Simulation summary

Formula  Space group  Case  Theory  Remark  Result
double perovskite barium lutetium tantalate  -  -  v2-sregTM  -  calculated widest band gap in the vicinity of the Fermi level 3.566 eV; calculated HOMO-LUMO gap 3.566 eV
Ti2WMoS8  #44  neutral W-on-Ti antisite, pure-element reservoirs, 24-atom supercell  optPBE-vdW  doubtful: it includes the strain energy of another functional's geometry  formation energy 1.67 eV